Calculated properties

Formula	Space group	Method	Result
Ca2MgPt3Al4	P-4m2	DFT-r2SCAN	volume-normalized absorption cross section of a small nanosphere in water (400–700 nm) 33 μm²/μm³; volume-normalized absorption cross section of a small nanosphere in water (700–1350 nm) 3.6 μm²/μm³
Ag2BrCl2Cs	P2_1/m	r2SCAN+rVV10	average partial charge on cesium by Bader partitioning 0.87 e; average partial charge on silver by Bader partitioning 0.47 e; average partial charge on bromine by Bader partitioning -0.49 e; average partial charge on chlorine by Bader partitioning -0.66 e
AuCs2O2	I4/mmm	r2SCAN+rVV10	magnitude of ms(Au) with SOC 0.23 Bohr magnetons; magnitude of ms(O) with SOC 0.33 Bohr magnetons
BrH2RbS	Pmma	r2SCAN+rVV10	hole effective mass along c 1.1 m_e; b-axis hole mass mh,b 1.6 m_e; effective hole mass parallel to a 8.0 m_e
AlGa2RhSc4	R-3m	DFT-r2SCAN	single-crystal elastic constant C11 161 GPa; single-crystal elastic constant C12 71.4 GPa; single-crystal elastic constant C13 52.0 GPa; single-crystal elastic constant C33 190 GPa; single-crystal elastic constant C44 37.7 GPa; single-crystal elastic constant C14 -20.8 GPa
Cs2Li2Te4Zr	C222	r2SCAN+rVV10	theoretical band gap Eg 2.0 eV
Ga3In2Mg	C2/c	DFT-r2SCAN	bare intraband plasma frequency ħω_p 7.72 eV; smallest eigenvalue of the unscreened plasma frequency tensor 6.96 eV; lowest plasmon energy 12.38 eV; −ε1/ε2 at 633 nm 1.8; αs (opaque sample) 12 %; VLT (10 nm film) 12 %
Br5PuRb	C2/c	r2SCAN+rVV10 shifted to the HSE06 gap	theoretical absorption onset energy minus bandgap 0.08 eV; threshold energy for direct absorption of 10 per micrometer 2.80 eV; optical absorption coefficient for vertical transitions at a wavelength of 589 nm 6.0 per μm; ideal PCE at 0.5 μm absorber thickness (direct transitions only) 21.0 %
BK2N2Rb	I4/mmm	r2SCAN+SOC	VB spin splitting 0.00 meV; valence-band linear Rashba/Dresselhaus spin-splitting coefficient 0.00 eV Å; spin splitting ΔCB 0.00 meV; conduction band spin splitting parameter αc 0.00 eV Å
Ca2SnIrO6	P21/c	DFT-r2SCAN	band gap pressure coefficient -1.4 meV/GPa; theoretical change in band gap per unit volumetric strain 0.24 eV; theoretical change in the smallest direct energy gap per unit volumetric strain 0.72 eV; slope of ln(magnetic moment) vs. ln(volume) 0.28; bulk modulus 176 GPa
P6RaSr	Cm	DFT-r2SCAN	P 3p orbital occupancy per atom 3.8; DOS-weighted average of E − E_VBM over occupied P 3p states -4.18 eV
Mo3Pt2N	P4132	DFT-r2SCAN	compression modulus 318 GPa